DFT results

According to HSE06 on r²SCAN geometries, a Zn atom (bonded to 4 O; 3.71 Å from the defect) at an O vacancy with one H 3.5 Å away (charge -1; as H on metal; the missing O was bonded to 1 In and 3 Zn; the metals nearest to the vacant site are In at 1.6 Å, Zn at 1.9 Å, Zn at 2.6 Å, Zn at 2.6 Å and Zn at 3.0 Å) in amorphous In-Zn mixed oxide with a molar In-to-Zn ratio of 1:5 (remark: such values missed their lab check; a learned potential made the glass; metals trap two of the electrons, and in HSE06 such forms are almost never as stable as charge +1; includes a lasting rearrangement of the glass) has a ⁶⁷Zn NQCC (C_Q) of -24.5 MHz. At the r²SCAN level, a Zn atom (bonded to 4 O; 3.89 Å from the defect) at interstitial H (charge -1; as a hydroxyl; nearest metals Ga at 2.3 Å, Zn at 2.4 Å, Zn at 2.6 Å, Zn at 2.7 Å and Zn at 2.9 Å) in amorphous Ga-Zn oxide (Ga:Zn = 1:1) (remark: such values missed their lab check; a learned potential made the glass; metals trap two of the electrons) shows a ⁶⁷Zn NQCC (C_Q) of 24.2 MHz and an electric-field-gradient (EFG) asymmetry η of 0.17. According to LAK on r²SCAN geometries, a Zn atom (neighbours O at 1.96, 1.99, 2.12 and 2.43 Å; H at 1.62 Å; nearest metal Ga at 2.78 Å; 1.62 Å from the defect) at an O vacancy with one H 2.1 Å away (charge -1; as H on metal; the missing O was bonded to 1 Ga and 2 Zn; the metals nearest to the vacant site are Zn at 1.4 Å, Ga at 1.6 Å, Zn at 2.8 Å, Zn at 3.4 Å and Zn at 3.6 Å) in amorphous InGaZnO4 (remark: such values missed their lab check; a learned potential made the glass; metals trap two of the electrons, and in HSE06 such forms are almost never as stable as charge +1) has a ⁶⁷Zn NQCC (C_Q) of 20.2 MHz and an electric-field-gradient (EFG) asymmetry η of 0.74. At the HSE06 on r²SCAN geometries level, a Zn atom (bonded to 4 O; 2.74 Å from the defect) at interstitial H (charge +1; as a hydroxyl; nearest metals Zn at 2.2 Å, Zn at 2.3 Å, Zn at 2.5 Å, Zn at 2.7 Å and Zn at 2.7 Å) in amorphous In-Zn mixed oxide with a molar In-to-Zn ratio of 1:3 (remark: such values missed their lab check; a learned potential made the glass) shows a ⁶⁷Zn NQCC (C_Q) of 22.6 MHz. According to LAK on r²SCAN geometries, a Zn atom (bonded to 4 O; 2.65 Å from the defect) at interstitial H (charge +1; as a hydroxyl; nearest metals Zn at 2.3 Å, Zn at 2.4 Å, Zn at 2.5 Å, Zn at 2.6 Å and In at 2.8 Å) in amorphous In-Ga-Zn oxide (In:Ga:Zn = 1:3:6) (remark: such values missed their lab check; a learned potential made the glass; includes a lasting rearrangement of the glass) has a ⁶⁷Zn NQCC (C_Q) of 18.8 MHz. According to LAK on r²SCAN geometries, a Zn atom (bonded to 3 O; to 4 O without the defect; 1.85 Å from the defect) at an O vacancy with one H 2.7 Å away (charge -1; as H on metal; the missing O was bonded to 2 In and 2 Zn; the metals nearest to the vacant site are In at 1.7 Å, Zn at 1.9 Å, In at 2.0 Å, Zn at 2.7 Å and Ga at 3.6 Å) in a-In–Ga–Zn–O with cation ratio In:Ga:Zn = 5:1:6 (remark: such values missed their lab check; a learned potential made the glass; it may ionize in a larger cell; metals trap two of the electrons, and in HSE06 such forms are almost never as stable as charge +1) has a ⁶⁷Zn NQCC (C_Q) of -19.8 MHz. According to r²SCAN, a Zn atom (bonded to 4 O; to 5 O without the defect; 2.53 Å from the defect) at an O vacancy holding one H (charge -1; as H on metal; the missing O was bonded to 2 In, 1 Ga and 1 Zn; nearest metals In at 2.0 Å, In at 2.2 Å, Zn at 2.5 Å, Ga at 3.0 Å and Zn at 3.1 Å) in amorphous In-Ga-Zn oxide (In:Ga:Zn = 2:1:3) (remark: such values missed their lab check; a learned potential made the glass; metals trap two of the electrons, and in HSE06 such forms are almost never as stable as charge +1) has a ⁶⁷Zn NQCC (C_Q) of -33.9 MHz and an electric-field-gradient (EFG) asymmetry η of 0.45. At the r²SCAN level, a Zn atom (bonded to 4 O; 3.96 Å from the defect) at an O vacancy holding two H (charge +2; as one H on metal and a hydroxyl; the missing O was bonded to 1 Ga and 3 Zn; nearest metals Ga at 1.8 Å, Zn at 1.9 Å, Zn at 2.5 Å, Ga at 3.2 Å and Zn at 3.2 Å) in amorphous Ga-Zn mixed oxide with a molar Ga-to-Zn ratio of 1:5 (remark: such values missed their lab check; a learned potential made the glass) shows a ⁶⁷Zn NQCC (C_Q) of 22.1 MHz and an electric-field-gradient (EFG) asymmetry η of 0.70. At the r²SCAN level, a Zn atom (bonded to 5 O; to 4 O without the defect; 3.00 Å from the defect) at an O vacancy (charge +2; the missing O was bonded to 4 Zn; nearest metals Zn at 1.9 Å, Zn at 2.1 Å, Zn at 2.4 Å, Zn at 3.0 Å and Zn at 3.3 Å) in amorphous Ga-Zn mixed oxide with a molar Ga-to-Zn ratio of 1:2 (remark: such values missed their lab check; a learned potential made the glass) shows a ⁶⁷Zn NQCC (C_Q) of -23.6 MHz and an electric-field-gradient (EFG) asymmetry η of 0.58. According to HSE06 on r²SCAN geometries, a Zn atom (bonded to 4 O; 3.64 Å from the defect) at an O vacancy holding one H (charge +1; as H on metal; the missing O was bonded to 1 In, 1 Ga and 1 Zn; nearest metals Ga at 2.1 Å, Zn at 2.1 Å, In at 2.7 Å, Ga at 2.7 Å and Zn at 3.1 Å) in a-In–Ga–Zn–O with cation ratio In:Ga:Zn = 1:4:1 (remark: such values missed their lab check; a learned potential made the glass) has a ⁶⁷Zn NQCC (C_Q) of 22.2 MHz. At the r²SCAN with semicore states level, a Zn atom (bonded to 4 O at 1.93 to 1.99 Å) in amorphous In-Zn mixed oxide with a molar In-to-Zn ratio of 1:2 (defect-free, melt-quenched sample 6) (remark: such values missed their lab check; a learned potential made the glass) shows a ⁶⁷Zn NQCC (C_Q) of 16.3 MHz. At the LAK on r²SCAN geometries level, a Zn atom (bonded to 4 O at 1.97 to 1.98 Å) in amorphous Ga-Zn oxide (Ga:Zn = 2:1) (defect-free, quenched sample 8) (remark: such values missed their lab check; a learned potential made the glass) shows a ⁶⁷Zn NQCC (C_Q) of -9.5 MHz. According to r²SCAN with semicore states, a Zn atom (bonded to 4 O at 1.89 to 2.12 Å) in amorphous In-Zn oxide (In:Zn = 2:1) (defect-free, quenched sample 6) (remark: such values missed their lab check; a learned potential made the glass) has a ⁶⁷Zn NQCC (C_Q) of -31.6 MHz. According to r²SCAN, a Zn atom (neighbours O at 1.95, 1.98, 2.00 and 2.07 Å; nearest metal Zn at 2.68 Å; 2.52 Å from the defect) at interstitial H (charge +1; as a hydroxyl; nearest metals Zn at 2.5 Å, Zn at 2.6 Å, Zn at 2.6 Å, In at 2.6 Å and In at 2.8 Å) in amorphous In-Zn mixed oxide with a molar In-to-Zn ratio of 1:1 (remark: such values missed their lab check; a learned potential made the glass) has a ⁶⁷Zn NQCC (C_Q) of 25.3 MHz and an electric-field-gradient (EFG) asymmetry η of 0.80. According to LAK on r²SCAN geometries, a Zn atom (bonded to 4 O at 1.94 to 2.14 Å) in a-In–Ga–Zn–O with cation ratio In:Ga:Zn = 1:3:2 (defect-free, melt-quenched sample 8) (remark: such values missed their lab check; a learned potential made the glass) has a ⁶⁷Zn NQCC (C_Q) of 25.0 MHz.